| crystal | case | method | remark | energy of the electron-impact ionisation cross-section maximum [eV] |
|---|---|---|---|---|
| gaseous AlH(NEtMe2) | name: (ethyldimethylamine)hydridoaluminium | binary-encounter-Bethe (BEB) theory on G0W0 levels//ωB97X-D3(BJ) | not checked against measurements | 64 |
| gaseous CaH | name: calcium monohydride | binary-encounter-Bethe (BEB) theory on G0W0 levels//ωB97X-D3(BJ) | not checked against measurements | 31 |
| gaseous GeF3(NH2) | name: aminotrifluorogermane | binary-encounter-Bethe (BEB) theory on G0W0 levels//ωB97X-D3(BJ) | not checked against measurements | 102 |
| gaseous Ga(SiH3)3 | name: tris(silyl)gallium | binary-encounter-Bethe (BEB) theory on G0W0 levels//ωB97X-D3(BJ) | not checked against measurements | 58 |
| gaseous SiClBr2 | name: dibromochlorosilyl radical | binary-encounter-Bethe (BEB) theory on G0W0 levels//ωB97X-D3(BJ) | not checked against measurements | 62 |
| gaseous Se(SH)2 | name: bis(sulfanyl)selenium | binary-encounter-Bethe (BEB) theory on G0W0 levels//ωB97X-D3(BJ) | not checked against measurements | 58 |
| gaseous GaOF | name: fluorooxogallium | binary-encounter-Bethe (BEB) theory on G0W0 levels//ωB97X-D3(BJ) | not checked against measurements | 100 |
| gaseous Si(OMe)3(OEt) | name: ethoxytrimethoxysilane | binary-encounter-Bethe (BEB) theory on G0W0 levels//ωB97X-D3(BJ) | not checked against measurements | 82 |
| gaseous Sb(SiH3)3 | name: tris(silyl)antimony | binary-encounter-Bethe (BEB) theory on G0W0 levels//ωB97X-D3(BJ) | not checked against measurements | 54 |
| gaseous PH2(NEt2) | name: (diethylamino)phosphine | binary-encounter-Bethe (BEB) theory on G0W0 levels//ωB97X-D3(BJ) | not checked against measurements | 70 |
| gaseous ZnMe(dmp) | name: (3-dimethylaminopropyl)(methyl)zinc | binary-encounter-Bethe (BEB) theory on G0W0 levels//ωB97X-D3(BJ) | not checked against measurements | 78 |
| gaseous AlOBr | name: bromooxoaluminium | binary-encounter-Bethe (BEB) theory on G0W0 levels//ωB97X-D3(BJ) | not checked against measurements | 68 |
| gaseous SiCl3(iPr-amd) | name: trichloro(N,N'-diisopropylacetamidinato)silane | binary-encounter-Bethe (BEB) theory on Hartree-Fock orbitals with an ωB97M-V threshold | not checked against measurements | 76 |
| gaseous CdCl | name: cadmium monochloride | binary-encounter-Bethe (BEB) theory on G0W0 levels//ωB97X-D3(BJ) | not checked against measurements | 68 |
| gaseous PMe2(iPr) | name: isopropyldimethylphosphine | binary-encounter-Bethe (BEB) theory on G0W0 levels//ωB97X-D3(BJ) | not checked against measurements | 68 |
| gaseous Si(OEt) | name: ethoxosilicon | binary-encounter-Bethe (BEB) theory on G0W0 levels//ωB97X-D3(BJ) | not checked against measurements | 69 |